Computed values

- orthorhombic FrDy2AlO5 in P212121: DFT (r2SCAN) (remark: 4f levels left out) calculated smallest valence-to-conduction band separation at the same k-point 4.37 eV
- MnTcO3 in R3c: r2SCAN+U theoretical density 6.03 g/cm³
- orthorhombic YCoC in Cmcm: DFT (r2SCAN) theoretical density 5.47 g/cm³, cohesive energy 5.67 eV atom⁻¹, total DOS at the Fermi energy 0.339 per eV per atom
- tetragonal NiCoMoS4 in P4122: r2SCAN+rVV10 maximum local magnetic moment 0.52 μ_B, saturation magnetization 0.00 T, abs(P(E_F)) 0.00 %
- tetragonal TiMn2Rh in P4/mmm: DFT (r2SCAN) formation energy from the elements -0.4 eV atom⁻¹
- orthorhombic CsCuTe3Se in P212121: r2SCAN+rVV10 net spin moment 0.0 μB/atom
- monoclinic NaCu2Mg2CrV4O16 in C2/m: DFT (r2SCAN) K_0 120 GPa
- monoclinic La2SnO5 in C2/c: r2SCAN+rVV10 calculated bandgap 2.6 eV
- tetragonal NbNi3Se5 in P4/mmm: r2SCAN+rVV10 theoretical density 7.22 g/cm³, ΔE vs. competing phases 160 meV/atom, cohesive energy 4.32 eV atom⁻¹, total DOS at the Fermi energy 0.24 per eV per atom
- WMo2N in C2/m: DFT (r2SCAN) theoretical density 12.46 g/cm³, ΔE vs. competing phases 57 meV/atom, cohesive energy 6.22 eV atom⁻¹, total DOS at the Fermi energy 0.50 per eV per atom
- rhombohedral HfTa2C2 in R-3m, ISPIN = 1: DFT (r2SCAN) calculated bandgap 0.0 eV
- trigonal NiGaTe2 in P-3m1: r2SCAN+rVV10 formation energy from the elements -0.3 eV atom⁻¹
- monoclinic Au5Ge3F in C2/m: DFT (r2SCAN) theoretical density 11.84 g/cm³, ΔE vs. competing phases 84 meV/atom, cohesive energy 3.57 eV atom⁻¹, total DOS at the Fermi energy 0.29 per eV per atom
- fluorite calcium fluoride: DFT (r2SCAN) net spin moment 0.0 μB/atom
- triclinic Ag4WTe4 in P-1: r2SCAN+rVV10 cell volume per atom 24 Å^3/atom
- tetragonal Fe3CoAl6 in P4/mmm: DFT (r2SCAN) (remark: the magnetic order is undecided) maximum local magnetic moment 2.05 μ_B, saturation magnetization 0.10 T, abs(P(E_F)) 55 %, min(E_non-FM) − E_FM -3 meV per magnetic atom